Relaxed structures from a DFT study of these cases:
- an O vacancy with added F near the interface of amorphous SiO2 on β-Ga2O3(-201)
- an O vacancy near the interface of amorphous SiO2 on β-Ga2O3(-201)

They can include metastable forms and reference structures, such as a clean host or a free molecule. Learned potentials proposed many of the starting structures, and made any amorphous part.

A periodic cell (FGa60O156Si33, charge -1), relaxed in r2SCAN:
250
Lattice="10.5862 0 0 0.3246 10.5813 0 0 0 27.0751" pbc="T T T"
Ga 7.933 0.556 0.393
Ga 3.981 6.733 0.368
Ga 10.216 2.839 0.636
Ga 1.683 4.727 0.698
O 9.723 1.061 0.849
O 5.731 7.117 0.862
O 7.978 9.346 0.882
O 3.416 5.105 1.029
O 2.131 0.23 1.066
O 1.383 2.976 1.097
O 8.84 6.483 1.118
O 10.643 8.841 1.244
Ga 6.3 8.78 1.267
O 6.906 1.606 1.448
O 2.952 7.947 1.393
O 5.085 10.082 1.428
O 4.092 2.35 1.47
O 6.249 4.435 1.47
O 9.034 3.814 1.591
O 0.739 5.968 1.659
Ga 0.05 0.018 2.273
Ga 5.269 1.164 2.32
Ga 7.401 3.208 2.328
Ga 4.52 4.039 2.268
Ga 6.549 6.068 2.31
Ga 8.951 8.397 2.264
Ga 3.461 9.584 2.327
Ga 2.44 2.04 2.353
Ga 1.398 7.511 2.44
Ga 9.642 5.416 2.572
O 7.12 7.95 2.953
O 0.744 1.464 3.269
O 1.626 9.297 3.293
O 9.434 10.003 3.265
O 3.433 0.694 3.414
O 2.945 3.579 3.449
O 5.052 5.655 3.406
O 9.992 7.256 3.424
O 5.742 2.847 3.471
O 7.907 5.266 3.466
O 6.295 0.061 3.622
O 4.466 8.521 3.628
O 8.496 2.236 3.667
O 10.697 4.325 3.726
O 2.266 6.481 3.774
Ga 7.96 0.572 4.172
Ga 10.201 2.626 4.199
Ga 1.822 4.758 4.242
Ga 3.989 6.855 4.238
Ga 6.119 9.006 4.237
Ga 1.491 9.44 5.199
Ga 3.359 0.944 5.262
Ga 5.549 3.081 5.274
Ga 7.734 5.218 5.308
Ga 9.896 7.329 5.29
O 0.997 7.782 5.831
O 3.168 9.846 5.818
O 5.039 1.402 5.853
O 7.239 3.547 5.873
O 9.431 5.651 5.882
O 0.004 0.059 5.988
O 7.831 0.717 6.049
O 6.549 6.424 6.019
O 8.687 8.523 5.986
O 2.209 2.15 6.056
O 10.052 2.813 6.068
O 4.399 4.27 6.074
O 1.644 4.921 6.098
O 3.813 7.041 6.084
O 5.97 9.159 6.061
Ga 9.346 10.065 7.035
Ga 6.053 0.376 7.111
Ga 0.653 1.576 7.085
Ga 8.259 2.472 7.093
Ga 2.856 3.675 7.108
Ga 10.469 4.557 7.104
Ga 5.019 5.806 7.095
Ga 2.05 6.681 7.062
Ga 7.161 7.938 7.094
Ga 4.196 8.811 7.092
O 9.457 1.241 8.099
O 1.071 3.333 8.141
O 3.249 5.441 8.104
O 0.508 6.106 8.118
O 5.411 7.567 8.086
O 2.649 8.213 8.094
O 7.578 9.69 8.07
O 4.819 10.362 8.089
O 6.716 1.896 8.159
O 8.906 3.982 8.156
O 10.386 8.976 8.219
O 1.678 0.509 8.301
O 6.065 4.746 8.325
O 8.216 6.838 8.284
O 3.891 2.629 8.351
Ga 9.906 7.31 8.806
Ga 1.484 9.417 8.835
Ga 7.741 5.178 8.93
Ga 3.358 0.959 8.951
Ga 5.556 3.094 8.98
Ga 7.43 9.846 9.943
Ga 9.302 1.406 9.974
Ga 0.925 3.472 10.021
Ga 3.109 5.572 9.951
Ga 5.24 7.727 9.95
O 6.967 8.128 10.406
O 9.149 10.283 10.392
O 4.793 6.032 10.49
O 0.402 1.813 10.563
O 2.61 3.926 10.578
O 4.167 8.998 10.646
O 9.802 7.397 10.658
O 1.31 9.469 10.666
O 5.983 0.399 10.803
O 3.17 1.198 10.759
O 5.51 3.3 10.837
O 10.273 4.626 10.828
O 7.6 5.284 10.801
O 2.029 6.791 10.818
O 8.194 2.434 11.094
Ga 0.38 6.24 11.638
Ga 7.912 7.096 11.65
Ga 10.21 9.231 11.604
Ga 2.681 8.467 11.724
Ga 5.733 5.005 11.838
Ga 1.505 0.771 11.856
Ga 6.496 1.873 11.929
Ga 3.612 2.841 11.946
Ga 8.741 4.105 11.925
Ga 4.694 10.503 11.962
O 8.637 8.7 12.474
O 10.438 0.18 12.637
O 6.326 6.559 12.724
O 2.956 10.089 12.671
O 4.829 1.641 12.767
O 4.135 4.505 12.825
O 0.762 7.958 12.828
O 1.979 2.35 12.874
O 1.305 5.175 12.876
O 9.013 6.048 12.903
O 3.683 7.418 12.993
O 7.013 3.822 13.109
O 5.706 9.422 13.206
O 7.551 0.781 13.318
O 9.729 3.103 13.293
Ga 2.955 5.827 13.255
Ga 9.285 1.324 13.387
Ga 7.473 9.563 13.573
Ga 0.894 3.566 13.693
Ga 5.352 7.727 13.893
Si 8.508 6.681 14.406
Si 0.705 7.905 14.467
O 7.426 7.915 14.6
Si 7.047 4.026 14.767
O 1.8 6.753 14.895
O 9.877 7.332 15.002
O 7.95 5.334 15.133
O 1.052 9.35 15.107
O 9.615 0.789 15.299
O 7.678 2.66 15.398
O 1.013 4.165 15.396
O 5.579 4.257 15.404
O 4.702 7.638 15.589
Si 1.646 5.508 15.999
Si 0.663 10.578 16.088
O 3.236 5.296 16.228
O 1.491 1.102 16.348
Si 8.39 1.494 16.252
O 3.587 2.78 16.277
Si 4.379 4.173 16.496
O 7.439 0.304 16.716
O 0.726 6.13 17.146
Si 4.744 8.185 17.086
Si 2.526 2.033 17.246
O 6.075 9.066 17.301
O 9.326 2.131 17.368
O 10.648 9.944 17.438
O 3.537 9.198 17.538
O 4.95 4.42 17.993
Si 7.043 10.126 18.018
O 3.489 1.138 18.17
O 1.773 3.141 18.177
O 8.562 4.517 18.153
O 4.556 6.997 18.18
Si 8.89 3.016 18.647
Si 0.334 6.528 18.668
Si 3.47 10.264 18.754
O 8.087 9.2 18.865
Si 0.615 9.537 18.933
O 6.093 0.595 19.014
Si 5.114 5.723 18.977
O 9.344 6.723 19.007
O 0.994 7.965 18.973
O 7.543 2.455 19.229
O 6.681 6.062 19.221
O 1.912 10.436 19.158
Si 8.215 5.599 19.326
Si 1.026 3.685 19.524
O 0.933 5.302 19.52
O 10.17 2.977 19.609
O 4.244 9.889 20.134
O 10.187 9.948 20.101
Si 8.628 9.558 20.348
Si 6.803 1.538 20.382
O 4.283 5.463 20.361
F 5.325 1.949 20.841
O 8.432 4.935 20.782
O 1.715 3.364 20.905
O 7.522 0.198 21.004
O 8.596 8.332 21.415
O 2.831 1.207 21.627
O 2.258 9.232 21.615
Si 3.555 10.239 21.562
O 7.543 2.527 21.657
Si 7.597 4.085 21.92
O 6.11 4.707 21.948
Si 4.547 4.987 21.916
Si 2.47 2.683 22.125
O 3.698 3.688 22.417
O 4.428 10.009 22.92
O 4.221 6.158 23.007
O 10.734 8.176 23.002
Si 9.103 8.371 22.951
Si 1.518 9.016 23.033
O 8.247 4.542 23.349
O 1.487 2.523 23.437
O 8.748 9.838 23.564
O 1.25 10.516 23.559
O 8.385 7.183 23.753
O 2.657 8.417 24.018
Si 0.771 1.35 24.286
Si 7.833 5.763 24.319
Si 4.044 9.245 24.302
O 9.754 1.458 24.53
Si 4.84 6.561 24.466
O 6.251 5.798 24.6
O 5.202 8.162 24.563
Si 8.757 0.182 24.841
O 3.85 10.214 25.624
O 7.541 0.752 25.712
O 3.829 6.3 25.694
O 1.459 1.255 25.775
O 8.479 5.527 25.771
O 9.802 9.704 25.875
O 10.517 7.181 26.256
O 1.663 9.189 26.317
Si 2.502 10.561 26.497
O 10.635 4.586 26.725
Si 10.771 8.714 26.656
Si 9.614 5.937 26.804

A periodic cell (FGa60O156Si33, net moment 1 μB), relaxed in r2SCAN:
250
Lattice="10.5862 0 0 0.3246 10.5813 0 0 0 27.0751" pbc="T T T"
Ga 7.941 0.576 0.403
Ga 3.994 6.753 0.364
Ga 10.22 2.861 0.641
Ga 1.701 4.734 0.699
O 9.738 1.076 0.836
O 5.744 7.133 0.855
O 7.994 9.362 0.868
O 3.435 5.117 1.007
O 2.177 0.25 1.064
O 1.39 2.987 1.097
O 8.875 6.54 1.158
O 10.656 8.89 1.231
Ga 6.318 8.795 1.267
O 2.959 7.963 1.383
O 5.103 10.095 1.427
O 6.916 1.625 1.452
O 4.107 2.363 1.468
O 6.264 4.455 1.472
O 9.042 3.845 1.59
O 0.743 5.986 1.643
Ga 0.049 0.031 2.279
Ga 5.28 1.177 2.322
Ga 2.454 2.047 2.347
Ga 7.412 3.227 2.332
Ga 4.534 4.052 2.263
Ga 6.556 6.086 2.317
Ga 8.967 8.399 2.253
Ga 3.477 9.597 2.325
Ga 1.411 7.523 2.439
Ga 9.653 5.431 2.597
O 7.132 7.963 2.949
O 0.757 1.471 3.266
O 1.639 9.307 3.291
O 9.439 10.009 3.263
O 3.448 0.704 3.416
O 2.956 3.591 3.438
O 5.058 5.668 3.401
O 10.02 7.271 3.432
O 5.756 2.859 3.47
O 7.918 5.279 3.476
O 6.304 0.073 3.625
O 4.477 8.533 3.626
O 8.512 2.244 3.664
O 10.71 4.331 3.728
O 2.275 6.487 3.767
Ga 7.971 0.581 4.172
Ga 10.215 2.631 4.202
Ga 1.836 4.764 4.239
Ga 3.996 6.868 4.233
Ga 6.131 9.016 4.237
Ga 1.504 9.442 5.194
Ga 3.376 0.938 5.263
Ga 5.568 3.075 5.272
Ga 7.753 5.215 5.317
Ga 9.91 7.331 5.294
O 1.011 7.786 5.836
O 3.179 9.843 5.827
O 5.052 1.401 5.86
O 7.255 3.545 5.879
O 9.449 5.653 5.893
O 0.018 0.055 5.992
O 6.565 6.424 6.02
O 8.699 8.519 5.991
O 7.847 0.712 6.051
O 2.219 2.139 6.056
O 10.064 2.808 6.072
O 4.413 4.264 6.065
O 1.652 4.918 6.095
O 3.824 7.043 6.08
O 5.982 9.158 6.063
Ga 2.058 6.682 7.047
Ga 9.361 10.056 7.035
Ga 6.067 0.365 7.111
Ga 0.665 1.567 7.088
Ga 8.277 2.463 7.091
Ga 2.868 3.661 7.087
Ga 10.483 4.553 7.111
Ga 5.038 5.803 7.076
Ga 7.174 7.935 7.098
Ga 4.206 8.807 7.097
O 9.472 1.23 8.105
O 1.079 3.326 8.142
O 3.261 5.431 8.069
O 0.535 6.099 8.14
O 5.418 7.562 8.085
O 2.666 8.19 8.119
O 7.591 9.68 8.076
O 4.831 10.357 8.099
O 6.737 1.881 8.158
O 8.918 3.974 8.164
O 10.399 8.966 8.222
O 1.687 0.499 8.314
O 6.071 4.745 8.323
O 8.229 6.831 8.291
O 3.896 2.63 8.352
Ga 9.918 7.302 8.814
Ga 1.496 9.405 8.841
Ga 7.75 5.171 8.929
Ga 3.368 0.956 8.954
Ga 5.575 3.079 8.954
Ga 3.123 5.531 9.883
Ga 5.229 7.724 9.946
Ga 7.445 9.819 9.948
Ga 9.322 1.371 9.976
Ga 0.915 3.465 10.019
O 6.962 8.103 10.402
O 9.167 10.251 10.398
O 4.782 6.022 10.478
O 0.417 1.798 10.57
O 2.6 3.919 10.577
O 9.811 7.383 10.67
O 4.168 8.995 10.667
O 1.317 9.399 10.676
O 6.004 0.36 10.831
O 3.183 1.196 10.767
O 5.557 3.257 10.81
O 10.263 4.606 10.842
O 7.602 5.257 10.808
O 2.11 6.651 10.999
O 8.237 2.373 11.152
Ga 10.209 9.209 11.631
Ga 0.298 6.219 11.713
Ga 7.883 7.091 11.67
Ga 5.77 4.968 11.79
Ga 2.684 8.505 11.766
Ga 1.51 0.796 11.885
Ga 6.509 1.843 11.932
Ga 3.631 2.804 11.929
Ga 8.748 4.074 11.939
Ga 4.714 10.484 11.983
O 8.61 8.693 12.489
O 10.439 0.179 12.643
O 4.158 4.475 12.734
O 6.307 6.527 12.715
O 2.959 10.12 12.695
O 4.848 1.624 12.776
Ga 2.94 5.814 12.769
O 0.73 7.965 12.847
O 1.991 2.366 12.889
O 9.009 6.043 12.913
O 1.248 5.19 12.956
O 3.651 7.427 13.015
O 7.03 3.791 13.116
O 5.689 9.393 13.248
Ga 9.277 1.337 13.35
O 9.739 3.107 13.329
O 7.553 0.761 13.375
Ga 7.457 9.539 13.622
Ga 0.911 3.564 13.747
Ga 5.315 7.676 13.894
Si 8.499 6.663 14.425
Si 0.687 7.916 14.493
O 7.39 7.869 14.617
Si 7.036 4.008 14.766
O 1.784 6.829 14.953
O 9.846 7.347 15.021
O 7.957 5.301 15.143
O 0.997 9.396 15.097
O 9.632 0.894 15.358
O 1.015 4.175 15.444
O 5.559 4.248 15.377
O 7.63 2.643 15.455
O 4.65 7.56 15.589
Si 1.672 5.548 15.967
Si 0.313 0.018 16.099
Si 8.267 1.383 16.206
O 3.584 2.759 16.289
O 3.236 5.29 16.272
O 7.388 0.028 16.382
O 1.46 1.117 16.399
Si 4.366 4.165 16.472
Si 4.632 8.078 17.081
O 0.775 6.146 17.157
Si 2.516 2.044 17.265
O 6.009 8.891 17.325
O 10.607 9.944 17.437
O 3.481 9.157 17.53
O 8.801 1.789 17.652
Si 7.069 9.964 17.762
O 4.974 4.369 17.974
O 3.455 1.106 18.181
O 1.788 3.147 18.221
O 8.347 4.33 18.195
O 4.417 6.928 18.212
O 6.151 0.677 18.555
Si 0.269 6.521 18.623
Si 3.405 10.229 18.736
Si 8.732 2.896 18.81
O 9.242 6.663 18.765
O 8.049 9.197 18.803
Si 0.53 9.553 18.944
Si 5.081 5.672 18.958
O 0.832 7.971 19.052
Si 8.142 5.582 19.223
O 6.633 6.102 19.158
O 1.861 10.4 19.174
O 10.146 2.908 19.537
Si 0.974 3.689 19.525
O 0.784 5.295 19.528
O 7.531 2.516 19.831
Si 6.523 1.269 20.011
O 4.24 9.911 20.108
O 10.073 10.051 20.073
Si 8.55 9.552 20.309
O 4.378 5.357 20.39
F 5.264 1.826 20.745
O 8.448 5.063 20.726
O 7.244 0.126 20.874
O 1.646 3.427 20.933
O 8.563 8.389 21.431
O 2.76 1.224 21.531
Si 3.512 10.262 21.533
O 2.226 9.251 21.597
Si 4.651 4.868 21.931
Si 7.804 4.289 21.998
O 6.203 4.43 21.971
Si 2.443 2.69 22.097
O 8.313 2.727 22.116
O 3.747 3.598 22.372
O 4.386 10.075 22.893
O 4.338 6.058 22.993
O 10.705 8.248 22.997
Si 9.092 8.529 22.972
Si 1.507 9.059 23.035
O 8.407 4.938 23.337
O 1.52 2.553 23.439
O 8.805 10.05 23.473
O 1.266 10.563 23.562
O 8.319 7.479 23.905
O 2.655 8.433 23.989
Si 0.824 1.392 24.316
Si 4.044 9.265 24.269
Si 7.874 6.008 24.42
O 5.212 8.18 24.448
Si 4.869 6.576 24.454
O 9.821 1.539 24.609
O 6.298 5.858 24.639
Si 8.8 0.268 24.847
O 3.893 10.201 25.614
O 7.574 0.808 25.717
O 3.849 6.353 25.674
O 1.558 1.299 25.773
O 8.509 5.664 25.836
O 9.808 9.7 25.806
O 10.587 7.217 26.28
O 1.677 9.251 26.295
Si 2.235 0.007 26.501
Si 10.793 8.765 26.646
O 10.649 4.61 26.725
Si 9.683 5.992 26.861

A periodic cell (FGa60O156Si33, net moment 1 μB), relaxed in r2SCAN:
250
Lattice="10.5862 0 0 0.3246 10.5813 0 0 0 27.0751" pbc="T T T"
Ga 4.105 6.859 0.302
Ga 8.007 0.602 0.401
Ga 10.268 2.903 0.655
Ga 1.762 4.781 0.692
O 3.518 5.184 0.833
O 9.795 1.119 0.858
O 5.83 7.189 0.907
O 8.057 9.402 0.915
O 1.434 3.045 1.123
O 8.964 6.55 1.079
O 2.064 0.344 1.235
Ga 6.382 8.852 1.337
O 10.758 8.899 1.275
O 6.953 1.651 1.437
O 3.04 8.017 1.389
O 4.123 2.392 1.486
O 6.302 4.486 1.466
O 5.141 10.127 1.532
O 9.076 3.872 1.589
O 0.835 5.994 1.693
Ga 4.564 4.104 2.219
Ga 0.162 0.088 2.294
Ga 7.449 3.25 2.325
Ga 6.594 6.116 2.333
Ga 9.041 8.464 2.288
Ga 5.324 1.225 2.354
Ga 2.481 2.108 2.414
Ga 1.487 7.558 2.435
Ga 3.533 9.62 2.426
Ga 9.699 5.47 2.556
O 7.207 8.001 2.989
O 0.801 1.534 3.328
O 1.716 9.322 3.338
O 9.535 10.06 3.279
O 2.988 3.693 3.404
O 5.084 5.689 3.387
O 10.049 7.29 3.431
O 3.496 0.755 3.469
O 5.789 2.884 3.469
O 7.958 5.313 3.462
O 6.372 0.103 3.65
O 8.541 2.285 3.671
O 0.141 4.387 3.744
O 4.545 8.547 3.684
O 2.326 6.544 3.795
Ga 8.041 0.61 4.18
Ga 10.238 2.689 4.213
Ga 1.854 4.827 4.246
Ga 4.053 6.88 4.27
Ga 6.205 9.046 4.271
Ga 1.55 9.422 5.234
Ga 3.421 0.937 5.314
Ga 5.601 3.081 5.277
Ga 7.78 5.224 5.305
Ga 9.944 7.32 5.298
O 5.103 1.408 5.888
O 7.29 3.553 5.881
O 9.469 5.649 5.905
O 1.036 7.772 5.867
O 3.224 9.84 5.856
O 0.06 0.039 6.016
O 6.586 6.419 6.024
O 8.73 8.512 5.997
O 7.897 0.716 6.059
O 2.264 2.145 6.083
O 10.102 2.813 6.084
O 4.443 4.258 6.084
O 1.687 4.917 6.108
O 3.857 7.031 6.113
O 6.023 9.165 6.093
Ga 9.398 10.039 7.04
Ga 6.106 0.359 7.131
Ga 0.708 1.559 7.088
Ga 8.311 2.457 7.081
Ga 2.903 3.668 7.122
Ga 10.517 4.543 7.115
Ga 5.061 5.79 7.105
Ga 2.092 6.666 7.091
Ga 7.207 7.922 7.108
Ga 4.242 8.8 7.124
O 9.509 1.215 8.09
O 3.285 5.412 8.122
O 0.547 6.078 8.137
O 5.457 7.546 8.099
O 2.694 8.197 8.119
O 7.625 9.675 8.086
O 4.867 10.351 8.125
O 6.79 1.871 8.183
O 1.113 3.312 8.162
O 8.963 3.943 8.183
O 1.711 0.488 8.327
O 6.106 4.72 8.324
O 8.254 6.814 8.298
O 10.416 8.952 8.255
O 3.929 2.611 8.381
Ga 9.947 7.277 8.831
Ga 7.785 5.145 8.912
Ga 1.521 9.391 8.858
Ga 3.389 0.942 8.976
Ga 5.608 3.061 8.969
Ga 9.35 1.343 9.93
Ga 0.959 3.423 10.036
Ga 3.134 5.524 9.973
Ga 5.276 7.672 9.959
Ga 7.431 9.821 9.952
O 6.998 8.093 10.415
O 9.154 10.25 10.414
O 4.827 5.968 10.472
O 0.416 1.771 10.587
O 2.638 3.879 10.616
O 9.824 7.306 10.686
O 4.191 8.922 10.68
O 1.323 9.426 10.695
O 5.978 0.367 10.819
O 3.155 1.144 10.79
O 5.618 3.233 10.827
O 7.664 5.196 10.788
O 2.032 6.772 10.753
O 10.362 4.573 10.93
O 8.318 2.289 11.265
Ga 7.987 7.038 11.612
Ga 10.227 9.171 11.605
Ga 0.503 6.178 11.683
Ga 2.699 8.367 11.736
Ga 5.752 4.921 11.796
Ga 1.495 0.694 11.901
Ga 6.427 1.837 11.979
Ga 3.558 2.792 12.002
Ga 8.777 4.134 11.988
Ga 4.672 10.448 11.955
O 8.661 8.645 12.474
O 10.389 0.163 12.648
O 6.379 6.47 12.632
O 2.946 9.998 12.692
O 4.767 1.582 12.793
O 4.218 4.407 12.832
O 0.706 7.85 12.821
Ga 9.129 1.403 12.921
O 1.942 2.3 12.926
O 1.43 5.153 13.007
O 8.976 5.943 12.953
O 3.661 7.278 12.988
O 6.983 3.684 13.173
O 5.708 9.373 13.185
O 7.485 0.744 13.347
O 9.691 3.097 13.348
Ga 7.487 9.51 13.544
Ga 3.113 5.673 13.567
Ga 0.852 3.53 13.722
Ga 5.39 7.634 13.708
Si 8.418 6.569 14.428
O 7.391 7.845 14.534
Si 0.566 7.877 14.454
Si 6.987 3.864 14.828
O 0.865 9.384 14.916
O 9.789 7.214 15.048
O 1.679 6.862 15.055
O 7.797 5.249 15.175
O 0.736 4.183 15.434
O 4.821 7.239 15.389
O 7.664 2.557 15.528
O 5.501 3.955 15.51
O 9.244 0.391 15.624
O 3.151 5.118 15.6
Si 1.526 5.48 15.918
Si 0.484 10.442 16.067
O 1.132 1.152 16.272
Si 8.12 1.291 16.413
Si 4.171 4.073 16.399
O 3.239 2.759 16.451
Si 4.836 8.055 16.737
O 3.879 9.393 16.815
O 6.876 0.394 16.957
O 6.357 8.528 17.118
Si 2.093 1.991 17.302
O 1.039 5.9 17.372
O 0.515 9.542 17.398
O 8.958 1.788 17.698
O 4.427 4.587 17.92
O 4.209 7.169 17.965
Si 6.725 9.811 18.023
O 2.93 1.009 18.252
O 1.274 2.953 18.326
Si 3.771 10.078 18.294
O 9.105 6.199 18.44
O 7.75 3.934 18.55
O 6.43 6.14 18.701
Si 10.718 6.202 18.673
Si 4.828 5.93 18.777
O 5.323 10.12 18.834
Si 0.974 9.153 18.894
Si 8.442 2.558 19.008
O 7.966 9.455 19.032
Si 7.82 5.461 19.106
O 2.563 9.337 19.125
O 0.584 7.63 19.233
O 7.22 1.637 19.653
Si 0.618 3.442 19.735
O 0.484 5.05 19.73
O 10.551 10.068 19.794
O 9.735 2.788 19.919
Si 9.02 9.737 20.225
O 4.294 5.926 20.308
O 7.905 5.433 20.714
O 8.225 0.481 21.066
O 1.412 3.095 21.067
O 5.439 0.888 21.274
O 9.079 8.561 21.325
Si 6.95 1.463 21.528
O 7.42 3.011 21.623
O 3.274 10.31 21.708
Si 4.374 5.649 21.927
Si 7.311 4.561 21.954
O 3.544 2.349 22.149
Si 4.09 0.846 22.162
O 5.73 4.809 22.175
O 3.022 4.846 22.348
Si 2.34 3.378 22.352
O 0.883 8.791 22.505
Si 9.834 8.661 22.774
Si 2.142 9.798 22.812
O 4.493 6.943 22.9
F 7.057 1.148 23.103
O 8.254 4.95 23.198
O 1.153 0.601 23.289
O 9.313 10.018 23.489
O 9.334 7.36 23.594
O 4.423 0.582 23.72
O 1.472 3.111 23.723
O 3.026 9.203 24.023
Si 8.259 6.255 24.152
O 6.728 6.707 24.233
Si 0.906 1.736 24.39
Si 5.212 7.239 24.361
O 5.512 8.824 24.611
Si 4.358 9.924 24.65
O 9.91 1.63 24.738
Si 8.968 0.275 24.882
O 8.682 5.828 25.634
O 4.286 6.728 25.571
O 7.672 0.74 25.696
O 1.655 1.429 25.812
O 9.91 9.719 25.899
O 4.06 10.461 26.148
O 10.796 7.243 26.314
O 1.782 9.381 26.341
Si 2.237 0.174 26.678
O 10.7 4.647 26.714
Si 0.345 8.796 26.694
Si 9.773 6.051 26.783
